Within DFT-r2SCAN, TlBiF₄ (thallium bismuth fluoride) (space group #4) is found to have an energy of formation of -2.38 eV per atom.
Within DFT-r2SCAN, C14 Laves phase LuOs₂ is found to have a shear modulus of 56.4 GPa and a Young's modulus of 157 GPa.
Within DFT-r2SCAN, CsCl-type LuHg is found to have a density of 13.17 g/cm³, a cohesive energy of 2.91 eV/atom and a states at Fermi level of 0.52 per eV per atom.
RuSi₄P₄ (space group #1) was studied in r²SCAN+rVV10, where its energy of formation equals -0.42 eV per atom.
Within r²SCAN+U, CoFeF₆ (cobalt iron fluoride) (space group #74) is found to have a net moment of 0.00 μB per atom.
TiVB₄ (titanium vanadium boride) (space group #47) (spin-restricted) was studied in DFT-r2SCAN, where its bulk modulus equals 277 GPa.
copper vanadium telluride (Cu₃VTe₄) (space group #42) was studied in DFT-r2SCAN, where its density equals 6.16 g/cm³, its energy above competing phases equals 70 meV/atom and its cohesive energy equals 3.41 eV/atom.
Cs₂Ag₃TlP₂ (cesium silver thallium phosphide) (space group #166) was studied in r²SCAN+rVV10, where its theoretical least direct gap equals 1.11 eV.